DFT results

In experiments on HgSe (F-43m), the band gap is 0.0 eV (zero-gap material). Within HSE, cinnabar-type mercuric selenide is found to have a theoretical band gap of 1.4 eV.
Within GGA-PBE, PdMoHf4 (P4/mmm) is found to have a volume of 20 Å³ per atom.
Measurements on LiF (Fm-3m) find a refractive index of 1.392 (single crystal, average index). wurtzite lithium fluoride (P6_3mc) was studied in r2SCAN, of the electrons alone, at long wavelengths, where its birefringence equals 0.005 and its refractive index equals 1.355.
Within r2SCAN+rVV10, for the best-conducting or the mean polarisation, SnMg2BaGe (P4/nmm) (wavelength: 633, thickness: 10) (remark: above a zero of ε1 at 1.38 eV that is too damped to count) is found to have an energy of the lowest plasmon for the best-conducting or the mean polarisation of 11.82 eV.
Within r2SCAN+rVV10, CuAgLu2Te4 (Cm) is found to have a static dielectric constant of 16.
beta-MgAgSb (P4/nmm) was studied in r²SCAN, where its density equals 6.33 g/cm³, its energy above competing phases equals 46 meV/atom, its cohesive energy equals 2.62 eV/atom and its states at Fermi level equals 0.10 per eV per atom.
Th2PdTe6 (C2/m) was studied in r2SCAN+rVV10, where its formation energy equals -1.0 eV per atom.
Experimentally, Hf0.5Ti0.5O2 (orthorhombic, Pbcn) has an optical gap of 3.42 eV (film, annealed, indirect allowed transition, XPS Hf:Ti 0.38:0.62, optical absorption). Within r²SCAN, ordered Hf0.5Ti0.5O2 (Cmm2) is found to have a theoretical band gap of 3.1 eV.
B2 LaMg (Pm-3m) was studied in GGA-PBEsol, where its mean linear thermal expansion at 300 K in the full quasi-harmonic approximation by PBEsol equals 13.7 10⁻⁶/K and its share of the other modes' expansion at 300 K that stiffening modes cancel, by PBEsol equals 2 %.
Within isotropic Eliashberg theory in r2SCAN, ZrRuSb (F-43m) is found to have a superconducting temperature by isotropic Eliashberg theory in r2SCAN of 7.4 K.
SnCd2Y (P4/mmm) was studied in r²SCAN, where its resistivity at 300 K of a square wire 8 nm wide in r2SCAN equals 29.2 μΩ cm.
Within r2SCAN+rVV10, Pb8LiCs6 (R-3) is found to have a volume of 47 Å³ per atom.
In the lab, Ho2O3 (Ia-3) shows a band gap of 5.3 eV. B-type holmia was studied in HSE (remark: 4f levels left out), where its theoretical least direct gap equals 5.84 eV.
Within AMSET (r2SCAN's bands fitted to HSE06's, with spin-orbit coupling), CdMgBaAs2 (P3m1) (temperature: 300, bands: hse06, carriers: electrons, doping: 19) is found to have a mobility of electrons at 300 K by AMSET of 482 cm²/(V s), a mobility of electrons at 300 K by AMSET along the second-best axis of 536 cm²/(V s), a share of polar phonons in the pure crystal's scattering of electrons at 300 K of 99 %, a rate at which polar phonons scatter electrons in the pure crystal at 300 K of 30.2 per ps, a mobility with 10¹⁹ electrons per cm³ at 300 K by AMSET of 561 cm²/(V s) and a conductivity with 10¹⁹ electrons per cm³ at 300 K by AMSET of 899 S/cm.
Zr2Si3 (Pmmn) was studied in r²SCAN, where its volume equals 17 Å³ per atom.
Within r²SCAN, Sn3Pt2IrAc3 (P-62m) is found to have a density of 11.76 g/cm³, a cohesive energy of 5.34 eV/atom and a states at Fermi level of 0.321 per eV per atom.